DFT results

formula; system; theory; remark; quadrupole coupling C_Q of ⁶⁷Zn [MHz]
InGaZnO4 in a low-density amorphous state at 5.53 g/cm³; "Zn atom (bonded to 5 O; to 4 O without the defect; 3.63 Å from the defect) at interstitial H (charge -1; as H on metal; nearest metals Zn at 1.7 Å, Ga at 1.8 Å, Zn at 2.2 Å, Ga at 2.9 Å and Ga at 3.1 Å)"; LAK on r2SCAN geometries; "such values missed their lab check; a learned potential made the glass; usually not the lowest form at this charge"; -25.4